crystal	space group	system	functional	result
Pb₂CuO₂BrCl	Cm, monoclinic	-	HSE	magnitude of the largest Cu magnetic moment within atomic spheres 0.69 Bohr magnetons
half-Heusler ScPdBi	-	-	r²SCAN	incompressibility 96 GPa
Mg₃NiIn₃Ge₂	P-62m, hexagonal	-	r²SCAN	elastic constant C11 115 GPa; elastic constant C12 55.3 GPa; elastic constant C13 41.4 GPa; elastic constant C33 103 GPa; elastic constant C44 26.9 GPa
La2YBi3	P-3m1	-	r²SCAN+rVV10	incompressibility 55 GPa
SrAg2Ga	P63/mmc	-	r²SCAN	reflection dip wavelength λ_dip 570 nm; dip reflectance 50 %
K₃Sc₂NpTe₆	C2/m, monoclinic	Mössbauer signal from 237Np nuclei	r²SCAN+rVV10	δ(Np) relative to NpAl₂ 23 mm/s
LaAgSe₂	Pm, monoclinic	-	r²SCAN+rVV10	energy separation ΔE to the next valence band 0.95 eV
NbFePd₄	Cmmm, orthorhombic	-	r²SCAN	elastic constant C44 88.7 GPa; elastic constant C55 107 GPa; elastic constant C66 88.0 GPa
B19 MoIr	Pmma, orthorhombic	-	r²SCAN	elastic constant C44 157 GPa; elastic constant C55 150 GPa; elastic constant C66 186 GPa
PbReO₄Cl	Pmn2₁, orthorhombic	-	r²SCAN shifted to the HSE06 gap	n (E ∥ a, λ = 589 nm) 2.21; refractive index along the b axis at 589 nm 2.21; refractive index along the c axis at 589 nm 2.16
Zn₂GaTaN₄	Pmn2₁, orthorhombic	-	r²SCAN	B/G 2.38; speed of sound (longitudinal) 6.02 km s⁻¹; shear wave velocity 3.12 km s⁻¹; average sound speed v_avg 3.49 km s⁻¹; Debye characteristic temperature 452 K; minimum lattice thermal conductivity 1.3 W/m·K
GeVO₄	Cmmm, orthorhombic	-	r²SCAN+U	elastic constant C11 526 GPa; elastic constant C12 22.9 GPa; elastic constant C13 227 GPa; elastic constant C22 573 GPa; elastic constant C23 145 GPa; elastic constant C33 480 GPa